Computed values

| Crystal | Symmetry | System | Method | Remark | Result |
|---|---|---|---|---|---|
| P21/c monoclinic Hf<sub>0.5</sub>Zr<sub>0.5</sub>O<sub>2</sub> with 12.5% La and 6.25% Ti cation-site substitution and 3.12% compensating O-site vacancies | - | zero external stress, random alloy modelled by one Hf<sub>13</sub>Zr<sub>13</sub>La<sub>4</sub>Ti<sub>2</sub>O<sub>62</sub> SQS | r2SCAN+rVV10 | - | mean Born effective charge on La atoms 4.31 e; mean Born effective charge on Hf atoms 5.20 e; mean Born effective charge on Zr atoms 5.23 e; mean Born effective charge on Ti atoms 5.07 e; mean Born effective charge on O atoms -2.63 e |
| cubic zinc telluride | - | substitutional Bi impurity at the Zn site (Bi<sub>Zn</sub>), minimum-energy configuration at every charge state | DFT (r2SCAN) | not checked against measurements | algebraically smallest eigenvalue of P<sub>ij</sub>, the elastic dipole tensor, in the 0 charge state (positive if the crystal expands) 6.8 eV; intermediate principal elastic dipole component, charge 0 (sign convention: positive = expansive) 9.8 eV; maximum eigenvalue of the elastic dipole tensor P<sub>ij</sub> for q = 0 (positive = expansive) 9.8 eV |
| 2H-phase MoTe<sub>2</sub> (P63/mmc) with 4.17% Ti-for-Mo substitution (dopant concentration 5.4×10²⁰ cm⁻³) | - | bulk layered crystal, periodic neutral dopants, undoped r2SCAN+rVV10 lattice, site symmetry mm2, no SOC | r2SCAN on r2SCAN+rVV10 geometries | not checked against measurements; another form is close in energy, and other methods may prefer it; its carriers are neither clearly free nor bound | change in energy on doping of the lowest component of the split majority-spin conduction band edge -0.168 eV; percentage spectral weight in the lowest-lying majority-spin level of the split conduction band bottom 17 %; 2nd-lowest majority-spin CBM sublevel shift (doped minus undoped) 0.013 eV; spectral weight of the second-lowest component of the split conduction band edge, spin majority 44 %; majority-spin ΔE<sub>CB</sub> of the third-lowest split conduction band edge level on doping 0.065 eV; majority-spin spectral weight of the third-lowest split conduction-band-edge level 30 % |
| Al diffusion along the Σ5 (001) twist grain boundary in fcc Ir | - | - | DFT (r2SCAN) | this method missed its lab check | E<sub>seg</sub> relative to the most stable bulk Ir site (negative = bound) -0.20 eV |
| amorphous oxide of In and Ga in the atomic ratio 1:1 | - | In atom (bonded to 5 O; 2.80 Å from the defect) at interstitial H (charge +1; as a hydroxyl; nearest metals Ga at 2.4 Å, Ga at 2.4 Å, In at 2.8 Å, In at 2.9 Å and Ga at 3.0 Å) | DFT (r2SCAN) | not checked against measurements; a learned potential made the glass; includes a lasting rearrangement of the glass; without the cell's charged background, about 0.2 eV higher per unit of positive charge; with the core hole its sign may differ | initial-state chemical shift of the In 1s binding energy from its mean in the defect-free film 0.16 eV; initial-state ΔBE(In 1s) vs. the same atom without the defect 0.31 eV |
| the gas-phase oxidative addition Rh(CH2CHCH2)(CO) + N2H4 → Rh(CH2CHCH2)(NH2)2(CO) | - | - | ωB97X-D3(BJ) | a species has a lower, rearranged form | entropy of reaction at 298 K and 1 bar -177.7 J/(mol K); ΔZPE of reaction 1.6 kJ mol⁻¹ |
| amorphous oxide of Ga and Zn in the atomic ratio 1:1 | - | O atom (bonded to 2 Ga and 1 Zn; 3.98 Å from the defect) at an O vacancy holding one H (charge -1; as H on metal; the missing O was bonded to 1 Ga and 3 Zn; nearest metals Zn at 1.7 Å, Ga at 1.7 Å, Zn at 1.8 Å, Zn at 2.1 Å and Zn at 3.7 Å) | LAK on r2SCAN geometries | such values missed their lab check; a learned potential made the glass; it may ionize in a larger cell; metals trap two of the electrons | NQCC C_Q for ¹⁷O 5.05 MHz |
| HCO adsorbed on the MeCp-precovered Rh(211) surface (1.7 MeCp/nm²) | - | periodic surface cell of 1.78 square nanometres | rev-vdW-DF2 | this method missed its lab check on clean surfaces; the layer rearranges into a lower form than its reference | formation energy w.r.t. CH<sub>4</sub>(g) + H<sub>2</sub>O(g) + H<sub>2</sub>(g) 0.99 eV |
| ordered Hf<sub>0.5</sub>Zr<sub>0.5</sub>O<sub>2</sub> | Pc | substitutional Rh impurity at the Hf site (Rh<sub>Hf</sub>), polar orthorhombic phase, Hf and Zr in alternate (001) planes, charge +1, spin 1, about C1 symmetry, nucleus: Zr with 7 O at 2.03 to 2.33 Å, 3.4 Å from the atom with the most spin | hybrid DFT (HSE06) | hardly checked against measurements for such a metal; the isotropic part is numerically unsure by about 3 MHz; the isotropic part lacks core polarization | a<sub>iso</sub>(⁹¹Zr) -5.27 MHz |
| tetragonal SrTiO3 | I4/mcm | Au on Ti's site, net spin 0 μB at charge +1 and 1 μB at charge 0 | DD-r2SCAN | one charge is never the lowest (negative U); depends on the cell's size; may include a distortion of the host itself; such values missed their lab check | emission FWHM at 0 K for hole capture in charge state 0 0.56 eV |
| amorphous InGaZnO_x (In/Ga/Zn molar ratio 1/3/2) | - | O atom (bonded to 2 In and 2 Zn; 2.60 Å from the defect) at interstitial H (charge +1; as a hydroxyl; nearest metals Ga at 2.4 Å, In at 2.5 Å, In at 2.5 Å, Zn at 2.7 Å and Ga at 2.9 Å) | DFT (r2SCAN) | not checked against measurements; a learned potential made the glass; without the cell's charged background, about 0.2 eV higher per unit of positive charge; with the core hole its sign may differ | initial-state chemical shift of the O 1s binding energy from its mean in the defect-free film 0.11 eV; initial-state ΔBE(O 1s) vs. the same atom without the defect -0.05 eV |
| amorphous oxide of Ga and Zn in the atomic ratio 1:2 | - | O atom (bonded to 1 Ga and 3 Zn; 2.73 Å from the defect) at an O vacancy holding one H (charge +1; as H on metal; the missing O was bonded to 1 Ga and 3 Zn; nearest metals Ga at 1.9 Å, Zn at 2.0 Å, Zn at 2.5 Å, Zn at 2.6 Å and Zn at 3.5 Å) | HSE06 on r2SCAN geometries | such values missed their lab check; a learned potential made the glass | NQCC C_Q for ¹⁷O 3.37 MHz |
| diamond cubic silicon | Fd-3m | pair made of Au on a lattice site and a vanadium interstitial, minimum-energy configuration at every charge state | DD-r2SCAN | the spin is unsure | (0/-) defect level above the top of the valence band 0.72 eV; linear pressure coefficient of ε(0/-1) − E<sub>VBM</sub> -3 meV/GPa; shift per unit pressure of the (0/-1) trap depth measured from the conduction band edge, E<sub>C</sub> − E<sub>T</sub> -14 meV/GPa |
| otherwise H-passivated Ge(001)-2×1 surface | - | reaction SnCl3* + H* → SnCl2* + HCl(g) (elimination from an adsorbed fragment; the group's Cl leaves with the other site's H) at the two atoms of one dimer (Ge-SnCl3 and Ge-H), 2.56 nm² simulation cell | HSE06-D3(BJ)//r2SCAN+rVV10 | not checked against measurements; the path's product lies well above the lowest; the surface rearranged as it relaxed | overall reaction energy, products separated 2.22 eV; ΔE<sub>r</sub> to the adsorbed product state, prior to desorption 1.99 eV; E<sub>des</sub> of the gaseous product 0.23 eV |
| an N dangling bond (backed by two Si and one Ga) with Se in place of the N near the interface of Si3N4 on the polar faces of Al0.25Ga0.75N | - | 1.3 Å into the amorphous Si3N4 from interface 1, the metal face, (0001), of Al0.25Ga0.75N against Si3N4 | hybrid DFT (HSE06) | one site in one model; the defect moves or rebonds away from this site; this method missed its lab check | thermodynamic charge transition level ε(+2/0) referenced to the Al<sub>0.25</sub>Ga<sub>0.75</sub>N valence band maximum 1.29 eV |
| 3/4-ML Cl-covered GaN(0001) (ML = one Cl per top Ga) | - | reaction Ga(CH3COO)* + Cl* + CH3COOH(g) → Ga(CH3COO)2* + HCl(g) at a top Ga atom (originally bonded to 3 N and 2 Cl), in-plane supercell area: 1.05 nm2 | r2SCAN+rVV10 | not checked against measurements; a state may be metastable; the polar slab has an unscreened field | ΔE<sub>rxn</sub> for the ligand-uptake step 3.06 eV |
| amorphous InGaZnO_x (In/Ga/Zn molar ratio 1/3/6) | - | O atom (bonded to 1 Ga and 3 Zn; 3.14 Å from the defect) at interstitial H (charge -1; as H on metal; nearest metals Zn at 1.6 Å, Zn at 1.8 Å, Zn at 2.6 Å, Ga at 2.9 Å and Ga at 3.4 Å) | HSE06 on r2SCAN geometries | such values missed their lab check; a learned potential made the glass; usually not the lowest form at this charge; includes a lasting rearrangement of the glass | NQCC C_Q for ¹⁷O -3.02 MHz |
| reaction Ru(CH3C(CH2)CC(CH2)CH3)(dmpd)* → Ru(dmpd)* + CH3C(CH2)CC(CH2)CH3* on Ru(10-11) | - | dmpd: 2,4-dimethylpentadienyl | rev-vdW-DF2 | - | ruthenium-carbon distance in the activated complex (bond being broken) 2.61 Å; magnitude of the imaginary vibrational wavenumber at the saddle point, slab kept rigid 65 1/cm; net adsorbate charge at the transition state from Bader analysis -0.96 e; ΔZPE‡ (forward) -0.03 eV |
| Sc–O bond cleavage by HF in the scandium silicate cluster model Sc(OH)<sub>2</sub>(H<sub>2</sub>O)-OSi(OH)<sub>3</sub> in aqueous solution | - | 3 additional explicit water molecules, 1 M etchant, alternative to the lowest pathway found, incoming group binds to the metal first | LC-ωPBE-D3(BJ)/SMD//B3LYP-D4 | this method missed its lab check; the metal has fewer neighbors than in many solids, so may react far more easily than its film; the metal may hold too few waters; ωB97M-V's barriers on metals are below measured ones; forms with a further bridge, which can be much lower, were left out | overall free-energy barrier ΔG‡ (25 °C, largest climb from the reactants or any earlier minimum) 49.5 kJ mol⁻¹ |
| α-cristobalite SiO2(101) with 4.9 single silanols per nm² | - | band of the antisymmetric C-H stretch of CH3 bonded to Ga (4 modes per cell) at the reacting site after the step Hf-O-H* + GaMe3 → Hf-O-GaMe2* + CH4 (earlier: HfCl4 binds at O-H and loses Cl as HCl, then H2O replaces the grafted group's Cl with OH, releasing HCl (three times)), 1.6 nm² cell | DFT (PBEsol) | not checked against measurements; the product may have lower forms | out-of-plane IR intensity per cell 7.3 km/mol |
| clean AlN(10-10) surface | - | ordered monolayer of the carboxylic acid C5H10O2 (R-COOH → RCOO* + H*, R = butyl, H* on a surface anion), Γ = 2.59 molecules nm⁻², 2/cell | rev-vdW-DF2 | not checked against measurements | monolayer formation energy per molecule from the uncoated substrate and the vapor (negative values favorable) -4.81 eV; energy change per unit area on reaction of the gas with the uncoated surface (negative if energy is released) -12.5 eV/nm² |
| monoclinic zirconia | P2<sub>1</sub>/c | pair made of a substitutional Cl impurity at the O site and a substitutional Mg impurity at the Zr site (Cl<sub>O</sub>–Mg<sub>Zr</sub>), charge -2, spin 1/2, on the O site with 3 Zr at a mean 2.09 Å, about C1 symmetry, nucleus: Zr with 6 O at 2.12 to 2.29 Å and 1 Cl at 2.48 Å, with the most spin | r2SCAN on HSE06 geometries | hardly checked against measurements for such a metal; the orbital term is left out, and may be large; the isotropic part lacks core polarization; in a test radical the isotropic part was over 25% off the all-electron value | Zr-91 spin-dipolar hyperfine constant A<sub>dip</sub> (A∥ = A<sub>iso</sub> + 2A_dip) -8.84 MHz |
| GaN with Si<sub>3</sub>N<sub>4</sub> films on its polar faces | - | N atom (bonded to 3 Ga at 1.84 to 1.85 Å; 0.0 Å from the defect's centre; 0.9 Å into the GaN from the interface at the N face (000-1) of GaN) at an N dangling bond (backed by three Ga) (charge -1; 0.9 Å into the GaN from the interface at the N face (000-1) of GaN) in a stack | PBEsol ΔSCF on HSE06 geometries | atoms' shifts narrowly missed their lab check; one small model of the interface | shift in the nitrogen 1s core-electron binding energy from its mean inside the pristine GaN -1.50 eV; N 1s initial-state shift with respect to the average binding energy in the interior of the GaN without the defect -1.59 eV; final-state contribution to the N 1s binding-energy shift relative to the mean line inside defect-free GaN 0.09 eV |
| amorphous Ga-Zn oxide (Ga:Zn = 2:1) | - | O atom (bonded to 3 Ga; 2.79 Å from the defect) at interstitial H (charge -1; as H on metal; nearest metals Ga at 1.6 Å, Ga at 2.5 Å, Ga at 2.9 Å, Ga at 3.0 Å and Ga at 3.2 Å) | DFT (r2SCAN) | such values missed their lab check; a learned potential made the glass; usually not the lowest form at this charge | NQCC C_Q for ¹⁷O 5.87 MHz; quadrupolar asymmetry parameter η<sub>Q</sub> 0.11 |
| zinc-blende gallium phosphide | - | pair made of a substitutional Si impurity at the Ga site and a H interstitial (Si<sub>Ga</sub>–H<sub>i</sub>), charge +1, spin 1/2, about C3v symmetry, nucleus: Ga with 4 P at 2.34 to 2.37 Å, 6.49 Å from the atom with the most spin, mean of 3 alike | DD-PBE0 on HSE06 geometries | this charge is never the stable one | spin-up minus spin-down electron count in the atom's Voronoi cell 0.014 electrons |
| a-Si<sub>3</sub>N<sub>4</sub> with 4.3 NH<sub>2</sub> sites and 4.3 NH sites per nm² of surface | - | F atom (in C4F5; bonded to C; F-C 1.37 Å; one of 3 alike) of reacted hexafluorobutadiene (split into C4F5 (on N) and F (on Si)), adsorbate coverage of 0.86 per nm² | PBEsol ΔSCF on r2SCAN+rVV10 geometries | not checked against measurements; one small patch, and a learned potential made the glass; the surface is metastable, as it has a lower form; other products may be lower; less sure, as electrons probably drifted into a level that the hole pulls down | core-level F 1s binding-energy shift (relative to F bonded to C in gaseous C4F6, a weighted mean over 6 such atoms) -3.10 eV |
| one W interstitial in hydrogenated amorphous silicon carbide, a-SiC:H, at 42% H | - | q = +2, E<sub>F</sub> = E<sub>g</sub>/2 above the VBM, average of the lowest-energy sites of all cells | HSE06 on r2SCAN geometries | not checked against measurements; the glass is a bond-switching model | incorporation energy relative to an isolated W atom -1.81 eV |
| the reaction SiH3CH3* → CH3* + SiH3* on Si-terminated tetragonal MoSi2(112) precovered with 4.0 PF3 per nm² | - | 1.24 nm² cell | harmonic transition-state theory on RPBE//rev-vdW-DF2 | the layer has a lower arrangement that the search missed; counts from the reactant's rearranged layer; the top may be too high, as its layer is in a higher form than the reactant's; the search may have missed a lower arrangement of the layer; only an estimate, as no saddle converged | log10(s<sub>r</sub>) at 300 °C, with s<sub>r</sub> the reactive sticking coefficient without blocking by the layer -21.7 |
| zircon-type hafnium silicate | - | pair made of a substitutional B impurity at the Si site and a Si antisite on the Hf site (B<sub>Si</sub>–Si<sub>Hf</sub>), charge -2, spin 1/2, about Cs symmetry, nucleus: B with 4 O at 1.46 to 1.54 Å, part of the defect, 2.41 Å from the atom with the most spin | PBEsol on HSE06 geometries | - | ¹¹B isotropic HFCC 0.06 MHz; ¹¹B anisotropic hyperfine constant b (A∥ = a + 2b) 0.59 MHz; nuclear quadrupole coupling constant of ¹¹B 0.66 MHz; spin-up minus spin-down electron count in the atom's Voronoi cell 0.002 electrons |
| TS3 for Y–O bond cleavage in Y(OH)F(H<sub>2</sub>O)-OY(OH)<sub>2</sub>(H<sub>2</sub>O) (Y<sub>2</sub>O<sub>3</sub> cluster model) by aqueous HF<sub>2</sub>⁻ | - | 3 further explicit waters, etchant at 1 mol/L, a path on which the metal first binds the new group; at this point: Y-O forms and Y-O breaks | ωB97M-V/SMD//B3LYP-D4 | - | Wiberg bond index of the Y–O bond to the leaving group 0.10; net atomic charge of the yttrium centre from intrinsic atomic orbitals 1.44 e; IAO charge on the leaving O -0.86 e; Y-O Wiberg bond order (forming bond) 0.26 |
| amorphous InGaZnO_x (In/Ga/Zn molar ratio 3/1/1) | - | In atom (bonded to 5 O; 3.16 Å from the defect) at an O vacancy (charge +2; the missing O was bonded to 3 In; nearest metals In at 2.4 Å, In at 2.5 Å, In at 3.0 Å, Zn at 3.1 Å and In at 3.2 Å) | LAK on r2SCAN geometries | such values missed their lab check, which had only other elements; a learned potential made the glass | ¹¹⁵In C_Q -159 MHz |
| amorphous InGaZnO_x (In/Ga/Zn molar ratio 1/1/4) | - | Zn atom (bonded to 4 O; 3.60 Å from the defect) at an O vacancy holding two H (charge +2; as one H on metal and a hydroxyl; the missing O was bonded to 1 In, 1 Ga and 2 Zn; nearest metals Ga at 1.9 Å, Zn at 2.0 Å, In at 2.6 Å, Ga at 3.3 Å and Zn at 3.5 Å) | HSE06 on r2SCAN geometries | such values missed their lab check; a learned potential made the glass; the structure isn't a minimum in HSE06 | nuclear quadrupole coupling constant C_Q of ⁶⁷Zn -30.0 MHz |